crystal & symmetry & case & functional & remark & result \\
\hline
cyclo[CH$_{2}$CH$_{2}$CH$_{2}$CHCH$_{2}$CH$_{2}$CHCH]/η2-CuAl(001), Al/Cu termination, axes b < c < a & - & - & optB88-vdW//rev-vdW-DF2 & the same calculation in rev-vdW-DF2 missed its lab check & energy of formation from CH$_{4}$(g) and H$_{2}$(g) 5.92 eV \\
ZrCp(NMe2)3 adsorbed on bare Si0.5Ge0.5(100), with buckled dimers (p(2×2)) & - & coverage 0.82 per nm², intact & r2SCAN+rVV10 & partly dissociated, with a bond stretched by over 18%; one random arrangement of the alloy & total Bader charge summed over the adsorbate atoms, net of nuclear charge -0.37 e; vacuum level shift upon adsorption -1.65 eV \\
reaction of HF with Ge(OH)–OGeOH (model compound for GeO) that cleaves the Ge–O linkage in aqueous solution & - & extra explicit waters: 3, etchant: 1 M, mechanism: associative & LC-ωPBE-D3(BJ)/SMD//B3LYP-D4 & this method missed its lab check & Gibbs energy change ΔG for forming the prereaction complex from the separated reactants at 25 °C 21.6 kJ/mol; G(first intermediate, adduct) − G(separated reactants) at 25 °C -32.5 kJ/mol; ΔG(separated reactants → TS2) at 25 °C with 2 H transfers in TS2 -14.4 kJ/mol; Gibbs free energy change from the separated reactants to the second intermediate, an adduct, at 25 °C -23.8 kJ/mol; ΔG(TS3, H transfer) vs. separated reactants at 25 °C -22.9 kJ/mol; relative Gibbs energy of intermediate 3 (adduct, 25 °C, separated reactants = 0) -25.9 kJ/mol \\
RhCl3(a) → RhCl2(a) + Cl(a) on the Rh(111) surface with a preadsorbed silicon density of 9.9 atoms/nm² & - & A = 1.01 nm² & rev-vdW-DF2 & - & r(Rh···Cl) of the scissile bond in the transition structure 3.46 Å; TS imaginary mode frequency with a frozen slab (absolute value) 87 cm^-1; net Bader charge of the adsorbate at the transition state -2.61 e; ΔZPE‡ (forward) -0.01 eV \\
TiO$_{2}$(001) (anatase, hydroxylated, terminal OH at 4.7 nm⁻²) & - & surface Ti atom (bonded to 5 O, and to Cl of the adsorbate; 1.6 Å below the adsorbate-free surface's top heavy atom; one of 2 alike) beside intact adsorbed TiCl4, surface concentration Γ = 0.78 nm⁻² & r2SCAN on r2SCAN+rVV10 geometries & the real surface's full reconstruction is left out; a bond of the surface opens & ground-state QTAIM charge of Ti 2.27 e; QTAIM charge of Ti in the presence of the core hole, including the hole's charge 2.07 e; highest minus lowest initial-state Ti 2p3/2 core-level shift (CLS) among like atoms 0.10 eV \\
amorphous multicomponent oxide with In, Ga and Zn cations in a mole ratio of 5:1:3 & - & In atom (bonded to 5 O; 3.42 Å from the defect) at two interstitial H from a split H2 (charge 0; as one H on metal and a hydroxyl; the metals nearest to either H are Zn at 1.7 Å, Zn at 2.0 Å, In at 2.5 Å, In at 2.6 Å and In at 2.6 Å) & HSE06 on r2SCAN geometries & such values missed their lab check, which had only other elements; a learned potential made the glass & QCC C_Q for In-115 -356 MHz \\
amorphous Ga2O3 & - & O atom (bonded to 3 Ga; 3.82 Å from the defect) at interstitial H (charge -1; as a hydroxyl; nearest metals Ga at 2.5 Å, Ga at 2.6 Å, Ga at 3.1 Å, Ga at 3.1 Å and Ga at 3.2 Å) & DFT-r2SCAN & such values missed their lab check; a learned potential made the glass; metals trap two of the electrons; includes a lasting rearrangement of the glass & nuclear quadrupole coupling constant C_Q of ¹⁷O 6.06 MHz; quadrupolar asymmetry parameter η$_{Q}$ 0.12 \\
layered hexagonal AlN co-doped with 16.7 cat% Mg and 16.7 cat% Hf, held flat & - & -1% biaxial strain relative to the wurtzite phase's (0001) plane, one Al$_{32}$Mg$_{8}$Hf$_{8}$N$_{48}$ SQS cell & HSE06 on r2SCAN+rVV10 geometries & not checked against measurements & ΔE relative to the wurtzite film 325.6 meV per formula unit \\
theta-Al$_{2}$O$_{3}$ & - & substitutional Mg impurity at the Al site, 6-fold O-coordinated Al site, mean distance 1.93 Å, total magnetic moment 2 μB for q = +1 and 1 μB for q = 0 & DD-r2SCAN & such values missed their lab check & 1D effective phonon energy ħΩ, charge +1, +1/0 CCD 55 meV; reorganisation energy λ for q = 0, starting at the q = +1 equilibrium geometry 1.63 eV; S$_{HR}$ in charge state 0, from the geometry of charge state +1 24; 1D effective phonon energy ħΩ, charge 0, +1/0 CCD 63 meV; spectral width of the emission at T = 0 K (e⁻ capture, initial q = +1) 0.79 eV \\
polar orthorhombic HfO$_{2}$ & Pca2$_{1}$, #29 & complex of a substitutional Sr impurity at the Hf site and a substitutional Ti impurity at the Hf site, lowest-energy structure taken separately for each charge & DFT-HSE06 & the pair may not be bound; the supercell may bias an open shell's anisotropy; not checked against measurements & formation energy shift per percent of tensile biaxial (001) strain, q = -4, at E$_{F}$ = E$_{V}$ -324 meV/%; dE^f/dε under [100] uniaxial tension, charge state -4, E$_{F}$ = E$_{V}$ -20 meV/% \\
Ni2Al3 & P-3m1 & He trapped at a vacancy of Al, the lowest of the inequivalent Al sites & PBEsol on rescaled r2SCAN geometries & not checked against measurements; a lower form may have been missed; includes the vacancy's move to another kind of site & base-10 logarithm of the number of vacancies per host atom needed to bind half of the helium atoms at 100 °C -2.5; base-10 logarithm of the number of vacancies per host atom needed to bind half of the helium atoms at 400 °C -2.1; base-10 logarithm of the number of vacancies per host atom needed to bind half of the helium atoms at 800 °C -1.9 \\
amorphous multicomponent oxide with In, Ga and Zn cations in a mole ratio of 2:1:2 & - & Zn atom (bonded to 5 O; 3.73 Å from the defect) at an O vacancy holding one H (charge +1; as H on metal; the missing O was bonded to 1 Ga and 3 Zn; nearest metals Zn at 2.0 Å, Zn at 2.2 Å, Ga at 2.3 Å, Zn at 2.7 Å and Zn at 3.3 Å) & LAK on r2SCAN geometries & such values missed their lab check; a learned potential made the glass & electric quadrupole interaction constant C_Q(⁶⁷Zn) 7.2 MHz \\
rhombohedral BaTiO$_{3}$ & R3m, #160 & substitutional Pd impurity at the Ba site & DD-RSH-CAM & less sure for a partly filled d or f shell & (2+/1+) defect level above the top of the valence band 1.27 eV; (2+/1+) defect level below the bottom of the conduction band 3.92 eV; (1+/0) defect level above the top of the valence band 1.68 eV; (1+/0) defect level below the bottom of the conduction band 3.51 eV; (0/1−) defect level above the top of the valence band 3.04 eV; (0/1−) defect level below the bottom of the conduction band 2.15 eV \\
hydroxylated α-cristobalite SiO$_{2}$(101) (single silanols, 4.9 OH/nm²) & - & reaction In-O-H* + ZrCl4 → In-O-ZrCl3* + HCl (next cycle's ligand exchange; following O-H* + InMe3 → O-InMe2* + CH4 and then O-InMe2* + H2O → O-InMe(OH)* + CH4 and then O-InMe(OH)* + H2O → O-In(OH)2* + CH4; the grafted In is bonded to one O and one OH of the surface), 1.63 nm² surface cell & r2SCAN+rVV10 & the starting surface has a lower form; so low a frequency is only rough & TS imaginary frequency (lower bound) 120 cm^-1 \\
Pca2₁ Hf$_{0.5}$Zr$_{0.5}$O$_{2}$ with 6.25% Ba on cation sites, compensated by vacancies on 3.12% of O sites & - & biaxially strained (+2%) (111) film, single Hf$_{15}$Zr$_{15}$Ba$_{2}$O$_{62}$ SQS, coherent polarization reversal, O-crossing path through Pbcm (cation planes traversed) & DFT-PBEsol & the same calculation in r2SCAN+rVV10 missed its lab check; the polar phase is strongly distorted; real films switch at far lower fields & homogeneous-switching coercive field from the path's steepest slope, forward 14.4 MV/cm; intrinsic switching field from the maximum slope of the energy path, backward 15.3 MV/cm \\
aqueous peracetic acid oxidizing the Si-Si bond of the SiGe model cluster Si(OH)$_{3}$-Si(GeH$_{3}$)$_{3}$ & - & extra explicit H2O: 3, etchant: 1 mol/L, reaction type: multistep oxidation & PBE0-D3(BJ)/SMD//B3LYP-D4 & this method missed its lab check; the change with temperature is unreliable & log10 of the reaction rate per bond in 1/s from the Eyring equation at 80 °C with 1 M etchant 0.4 \\